Simulation summary

| formula | symmetry | system | functional | result |
|---|---|---|---|---|
| h-BN | P63/mmc | +1.12% shear strain between [1-100] and [11-20] | rev-vdW-DF2 | mean distance to the closest neighbouring atom 1.445 Å; minimum first-shell coordination distance d_min of N 1.445 Å; largest N–ligand distance in the first coordination shell 1.453 Å |
| TiNbNi4Al2 | R-3m | on the lattice of TiNbRu4Al2 | PBE | mean distance to the closest neighbouring atom 2.632 Å; mean distance d_avg of the 8 nearest atoms from the Ni site 2.658 Å |
| TaCo2 | No. 227 | +1% (111) biaxial strain, out-of-plane dimension fixed | PBEsol | mean distance to the closest neighbouring atom 2.487 Å; minimum first-shell coordination distance d_min of Ta 2.752 Å; largest Ta–ligand distance in the first coordination shell 2.895 Å |
| ZnAl2Se4 | I-4 | -3% uniaxial strain along [001], other dimensions held | PBE | mean distance to the closest neighbouring atom 2.420 Å; minimum first-shell coordination distance d_min of Al 2.409 Å; largest Al–ligand distance in the first coordination shell 2.415 Å |
| Hg2SSe | No. 166 | lattice fixed to that of Cd2SSe | PBE | mean distance to the closest neighbouring atom 2.787 Å; mean distance d_avg of the 6 nearest atoms from the Hg site 2.805 Å |
| ScAlN2 | P-6m2 | +4.5% shear strain between [1-100] and [0001] | LDA | mean distance to the closest neighbouring atom 2.017 Å; minimum first-shell coordination distance d_min of Sc 2.017 Å; largest Sc–ligand distance in the first coordination shell 2.152 Å |
| ScBN2 | No. 35 | lattice fixed to that of AlBN2 | rev-vdW-DF2 | mean distance to the closest neighbouring atom 1.514 Å; mean distance d_avg of the 3 nearest atoms from the Sc site 1.847 Å |
| InBSH4 | No. 216 | lattice fixed to that of InBSF4 | PBEsol | mean distance to the closest neighbouring atom 1.728 Å; average distance from the H site to its first coordination shell 1.246 Å |